Computed values

With r²SCAN, we obtain for ScSi (Fm3̄m) a magnetic moment per atom of 0.00 μB/atom. Calculations on ZrNi15Sn4 (P4/mmm) with r²SCAN yield a magnetic moment per atom of 0.00 μB/atom. Calculations on TiPt₆Al (Fm3̄m) with r²SCAN yield a magnetic moment per atom of 0.00 μB/atom. With r2SCAN+rVV10, we obtain for NaAsTe₂ (C2) a magnetic moment per atom of 0.00 μB/atom.